Q: What does rev-vdW-DF2 give for the reaction Ti(NH)I2* → TiNI2* + H* on N/Ti-terminated TiN(100) (remark: this method missed its lab check)?
A: The activation barrier from the adsorbed reactant is 1.23 eV.

Q: What does r²SCAN on r²SCAN+rVV10 geometries give for the 12-cation-layer free-standing (010) slab of C2/m θ-Al2O3 (Miller indices referred to a 11.8 × 2.9 × 5.6 Å cell, clean surface) (remark: not checked against measurements)?
A: The surface energy (mean of both faces) is 2.06 J/m2, the energy relative to the bulk α (corundum, R-3c) phase is 397.0 meV per cation, the energy of the crystal that it was cut from relative to the bulk α (corundum, R-3c) phase is 54.6 meV per cation and the magnitude of the difference between its faces' vacuum levels is 0.14 eV.

Q: What does CCSD(T)//ωB97X-D3(BJ) give for gaseous NHiPr (name: isopropylaminyl radical)?
A: The adiabatic electron affinity is 0.77 eV.

Task: estimate the r²SCAN on r²SCAN+rVV10 geometries result for a surface O atom (bonded to 2 Zr, and to Si of the adsorbate; 0.1 Å above the adsorbate-free surface's top heavy atom) beside reacted SiF4 (split into F3Si (on O and Zr) and F (on Zr)) on bare m-ZrO2(-111) surface (θ = 0.75 nm⁻²) (remark: other products may be lower).
Answer: Bader charge of O (ground state) -1.52 e and Bader charge of O (with the core hole, counting its charge) -0.87 e